Simulation summary

When a Nb dopant on a Mo site in rhombohedral moly disulfide (at the defect's most favorable μ limit) is calculated with r2SCAN+rVV10 with HSE06 band edges, the energy of formation for net charge 0 with the electron chemical potential at the VBM is 0.12 eV and the energy of formation for net charge -1 with the electron chemical potential at the VBM is 0.20 eV.
When p-type carriers in monoclinic Bi3InSn2Se8 (bismuth indium tin selenide) (C2/m, #12) is calculated with r2SCAN+SOC (remark: The undoped crystal's own electrons and holes change the coefficient by 10 μV/K or more up to 10²⁰ per cm³ at 300 K, up to 10²⁰ at 600 K and up to 10²¹ at 900 K, and the second set's often at heavier doping and lower temperature too. Those values, of which some even have their sign reversed, hang on the gap, and on giving electrons and holes the same relaxation time. r2SCAN usually makes a gap too narrow. HSE06 gives these bands a gap of 0.08 eV), the Seebeck coefficient α for a doping density of 1e+19/cm³ at 900 K is -45 uV/K and the Seebeck coefficient α for a doping density of 1e+20/cm³ at 900 K is 17 uV/K.
We ran r²SCAN on tetragonal YbRuIrSi2 (ytterbium ruthenium iridium silicide) (I-4m2, #119) and found that its principal EFG component V_zz at the Ru site is 2.78 ×10²¹ V/m², its magnitude of the Ru quadrupole coupling constant is 30.9 MHz, its Ru NQR frequency ν_NQR (highest line) is 9.28 MHz, its principal EFG component V_zz at the Ir site is 14.2 ×10²¹ V/m² and its Ir quadrupolar asymmetry parameter η_Q is 0.00.
We ran r2SCAN+SOC on VAu4 (I4/m) and found that its orbital moment μ_L of V for spins parallel to [−0.29 0.80 1] is 0.036 Bohr magnetons, its orbital moment μ_L of Au for spins parallel to [−0.29 0.80 1] is 0.000 Bohr magnetons, its orbital moment μ_L of V for spins parallel to [1 0.31 0.10] is 0.018 Bohr magnetons and its orbital moment μ_L of Au for spins parallel to [1 0.31 0.10] is 0.004 Bohr magnetons.
We ran r²SCAN on cubic elemental silicon (Ia-3, #206) (300 K) and found that its percentage contribution of tunneling to thermal conductivity is 1.
We ran r²SCAN on erbium monosilicide/AlGaN2 (000-1) and found that its interfacial energy is 0.66 J m-2.
We ran r²SCAN on orthorhombic Ca2GeN (Cmcm, #63) and found that its shear modulus of elasticity is 25.2 GPa, its Young's modulus is 66.2 GPa, its Poisson's ratio (μ) is 0.31 and its A_U is 1.5.
When n-type conduction in trigonal bismuth monotelluride (P-3m1, #164) is calculated with r2SCAN+SOC (remark: The undoped crystal's own electrons and holes change the coefficient by 10 μV/K or more up to 10²⁰ per cm³ at 300 K, up to 10²⁰ at 600 K and up to 10²⁰ at 900 K, and the second set's often at heavier doping and lower temperature too. Those values, of which some even have their sign reversed, hang on the overlap, and on giving electrons and holes the same relaxation time. r2SCAN can close a real gap. HSE06 gives these bands no gap), the Seebeck coefficient α for a doping density of 1e+18/cm³ at 300 K is 54 uV/K, the Seebeck coefficient α for a doping density of 1e+19/cm³ at 300 K is 46 uV/K, the Seebeck coefficient α for a doping density of 1e+20/cm³ at 300 K is -50 uV/K and the Seebeck coefficient α for a doping density of 1e+21/cm³ at 300 K is -32 uV/K.
When tetragonal Co2NiInN (cobalt nickel indium nitride) (P4/mmm, #123) is calculated with r2SCAN+SOC, the orbital moment μ_L of Co for spins parallel to the c axis is 0.011 Bohr magnetons and the orbital moment μ_L of In for spins parallel to the c axis is -0.001 Bohr magnetons.
When orthorhombic AgMnAuO4 (silver manganese gold oxide) (Imma, #74) is calculated with r2SCAN+U, the principal EFG component V_zz at the Au site is 17.5 ×10²¹ V/m², the Au quadrupolar asymmetry parameter η_Q is 0.65, the magnitude of the Au quadrupole coupling constant is 232 MHz and the Au NQR frequency ν_NQR (highest line) is 124 MHz.
We ran r2SCAN+rVV10 on the Mössbauer hyperfine parameters of 193Ir in tetragonal Ba2IrN (barium iridium nitride) (P4/mmm, #123) and found that its electric quadrupole splitting at the iridium nucleus is -8.78 mm/s, its principal EFG component V_zz at the Ir site is -56.9 ×10²¹ V/m² and its Ir quadrupolar asymmetry parameter η_Q is 0.00.
We ran r²SCAN on the Mössbauer hyperfine parameters of 193Ir in hexagonal SrIr2Zn3 intermetallic (P6/mmm, #191) and found that its electric quadrupole splitting at the iridium nucleus is -3.08 mm/s, its principal EFG component V_zz at the Ir site is -18.4 ×10²¹ V/m² and its Ir quadrupolar asymmetry parameter η_Q is 0.73.
When orthorhombic Ni3Pt4Cu intermetallic (Pmma, #51) is calculated with r2SCAN+SOC, the orbital moment μ_L of Cu for spins parallel to the c axis is -0.006 Bohr magnetons and the orbital moment μ_L of Cu for b-axis magnetisation is -0.010 Bohr magnetons.
When rhombohedral KZn2(BO3)Cl2 (R32, #155) (300 K) is calculated with r²SCAN, the lattice thermal conductivity along the a axis within a single 100 nm grain is 1.5 W/mK, the lattice thermal conductivity along the b axis within a single 100 nm grain is 1.5 W/mK and the c-axis lattice thermal conductivity of a single 100 nm grain is 0.74 W/mK.
When monoclinic Mn2Si(P2O7)2 (C2/c, #15) is calculated with r2SCAN+U, the Néel temperature is 0.97 K.
We ran r2SCAN+rVV10 on copper aluminum diselenide (101) [I-42d] covered by zinc tin phosphide (101) [I-42d], coincidence cell 2 and found that its interface dipole potential step is 0.10 eV.
We ran HSE06+SOC on holes in LaPdAs (P63/mmc) and found that its Seebeck coefficient α for a doping density of 1e+19/cm³ at 600 K is 0 uV/K and its Seebeck coefficient α for a doping density of 1e+21/cm³ at 600 K is 26 uV/K.
When a Ni dopant on a Cu site in monoclinic Cu2HgGeSeS3 (Cm, #8) is calculated with HSE, the transition level ε(+1/0) measured from the VBM is 0.47 eV and the transition level ε(+1/0) measured down from the CBM is 0.47 eV.
We ran r2SCAN+rVV10 on the Mössbauer hyperfine parameters of 189Os in triclinic RbOsHBr6 (P1, #1) and found that its nuclear quadrupole coupling constant of osmium is 18.77 mm/s, its principal EFG component V_zz at the Os site is 26.4 ×10²¹ V/m² and its Os quadrupolar asymmetry parameter η_Q is 0.69.
We ran r2SCAN+SOC on tetragonal NiPd4Zn3 intermetallic (P4/mmm, #123) and found that its magnetic anisotropy energy density is -0.22 MJ/m³ and its MCA energy is -0.15 meV per magnetic atom.
When orthorhombic KCeCoSe3 (potassium cerium cobalt selenide) (Cmcm, #63) is calculated with r2SCAN+rVV10, the magnitude of the Co quadrupole coupling constant is 8.79 MHz and the Co NQR frequency ν_NQR (highest line) is 1.88 MHz.
We ran r2SCAN with HSE06 band edges on a Cd dopant on an Ag site in monoclinic silver fluorophosphate (C2/c, #15) (at (0, 0, 0) on Wyckoff site 4a, growth optimized to form this defect) (remark: further charges may be stable) and found that its E_form (E_F at midgap) is 0.61 eV.
We ran r²SCAN on Ge on Zr's site next to Si on Zr's site in monoclinic ZrO2 (P21/c) (remark: some electrons of Ge_Zr–Si_Zr(-4) may be the host's own; a level of Ge_Zr–Si_Zr may be missing) and found that its transition level ε(-2/-4) measured from the VBM is 4.51 eV.
We ran r2SCAN+rVV10 with dielectric-dependent hybrid r2SCAN band edges on P-4m2 AlInAs2(001) [zincblende (100)] on I-42d ZnSnAs2(100), fit 3 (remark: not checked against measurements) and found that its valence band offset of AlInAs2 with respect to ZnSnAs2 is -0.39 eV and its conduction band offset of AlInAs2 with respect to ZnSnAs2 is 0.57 eV.